First-principles data

Q: What does PET-OMat-S (machine-learned potential) give for HfAuGa in P-6m2, hexagonal (+4.5% biaxial strain in the (0001) plane, other dimensions held)?
A: The strain energy per atom is 64.73 meV per atom and the ⟨σ∥⟩ (tension positive) is 11.16 GPa.

Q: What does PET-OMat-S (machine-learned potential) give for a sheet of TiSn2S6 (-0.75% biaxial strain in its plane)?
A: The strain energy per atom is 1.105 meV per atom and the avg. in-plane σ2D (tension > 0) is -0.631 N/m.

Q: What does GGA-PBE give for HfNiSi in F-43m (-1.5% biaxial strain in the (001) plane)?
A: The strain energy per atom is 7.068 meV per atom and the ⟨σ∥⟩ (tension positive) is -4.691 GPa.

Q: What does PET-OMat-S (machine-learned potential) give for Ni3N in P6322 (+2% biaxial strain in the (0001) plane, other dimensions held)?
A: The strain energy per atom is 10.04 meV per atom and the ⟨σ∥⟩ (tension positive) is 7.726 GPa.

Q: What does PET-OMAD-S (machine-learned potential) give for YScAl2N4 in Pmm2, orthorhombic (-1.5% uniaxial strain along [100])?
A: The strain energy per atom is 3.371 meV per atom and the uniaxial stress σ (positive in tension) is -6.544 GPa.

Q: What does GGA-PBEsol give for sylvanite AuAgTe4 (+0.75% uniaxial strain along [010])?
A: The strain energy per atom is 0.136 meV per atom and the uniaxial stress σ (positive in tension) is 0.226 GPa.

Q: What does GGA-PBE give for orthorhombic tridymite (SiO2) in C2221 (+1.6% uniaxial strain along [100], other dimensions held)?
A: The strain energy per atom is 0.838 meV per atom and the uniaxial stress σ (positive in tension) is 1.057 GPa.

Task: estimate the GGA-PBE result for Co5Cu3 in P-6m2, hexagonal (+2.4% biaxial strain in the (0001) plane) (remark: doubtful).
Answer: strain energy per atom 12.93 meV per atom